Simulation summary

When a C atom (bonded to 3 H and Al; C-Al 2.01 Å) of intact adsorbed AlMe3 on a-SiO2 (4.1 OH/nm²) (adsorption density 0.69 nm⁻²) is calculated with PBEsol ΔSCF on r²SCAN+rVV10 geometries (remark: its lab check passed, but had no case like this; one small patch, and a learned potential made the glass; the surface is metastable, as it has a lower form; at best metastable, as a reacted form is lower), the C 1s binding energy (referenced to the vacuum level of the adsorbate-free surface, calibrated to one measured line) is 288.72 eV.